At the r²SCAN+rVV10 level, C14H16CuN4O5 [P-1] shows an average QTAIM atomic volume of N of 15.1 Å^3, an average QTAIM atomic volume of H of 6.0 Å^3, an average QTAIM atomic volume of Cu of 9.2 Å^3, an average QTAIM atomic volume of C of 8.9 Å^3 and an average QTAIM atomic volume of O of 14.9 Å^3.

According to DFT-r2SCAN, K2Li4UO6 (potassium lithium uranium oxide) [P-3m1] has an average QTAIM atomic volume of K of 19.8 Å^3, an average QTAIM atomic volume of Li of 3.6 Å^3, an average QTAIM atomic volume of U of 13.8 Å^3 and an average QTAIM atomic volume of O of 18.1 Å^3.